DFT results

EuCu2 (Imma) / DFT-r2SCAN / mean Bader charge (Eu) 1.22 e / mean Bader charge (Cu) -0.61 e
RbSbCl4 (P21/c) / r2SCAN+rVV10 / mean Bader charge (Rb) 0.88 e / mean Bader charge (Sb) 1.69 e / mean Bader charge (Cl) -0.64 e
CuPd2O5 (C2/c) / r2SCAN+U / mean Bader charge (Cu) 1.26 e / mean Bader charge (Pd) 1.52 e / mean Bader charge (O) -0.86 e
LaNi5Zn7 (Imm2) / DFT-r2SCAN / mean Bader charge (La) 1.44 e / mean Bader charge (Ni) -0.37 e / mean Bader charge (Zn) 0.06 e
LiAcHf2N4 (Cmcm) / DFT-r2SCAN / mean Bader charge (Li) 0.84 e / mean Bader charge (Ac) 2.00 e / mean Bader charge (Hf) 2.37 e / mean Bader charge (N) -1.89 e
Sr2PdCuIn4 (Amm2) / DFT-r2SCAN / mean Bader charge (Sr) 1.35 e / mean Bader charge (Pd) -1.05 e / mean Bader charge (Cu) -0.64 e / mean Bader charge (In) -0.25 e
SiO2 (C2221) / DFT-r2SCAN / mean Bader charge (Si) 3.37 e / mean Bader charge (O) -1.69 e
KTlGe2Cl6 (C2/c) / r2SCAN+rVV10 / mean Bader charge (K) 0.87 e / mean Bader charge (Tl) 0.76 e / mean Bader charge (Ge) 1.12 e / mean Bader charge (Cl) -0.64 e
NiRh4Zn5 (P4/mmm) / DFT-r2SCAN / mean Bader charge (Ni) -0.16 e / mean Bader charge (Rh) -0.48 e / mean Bader charge (Zn) 0.42 e
Na6ZnF8 (Fm-3m) / DFT-r2SCAN / mean Bader charge (Na) 0.90 e / mean Bader charge (Zn) 1.47 e / mean Bader charge (F) -0.86 e
Ba3Pt2Zn2 (Immm) / DFT-r2SCAN / mean Bader charge (Ba) 1.17 e / mean Bader charge (Pt) -1.55 e / mean Bader charge (Zn) -0.21 e
PdAgGa3 (C2/m) / DFT-r2SCAN / mean Bader charge (Pd) -0.64 e / mean Bader charge (Ag) -0.18 e / mean Bader charge (Ga) 0.27 e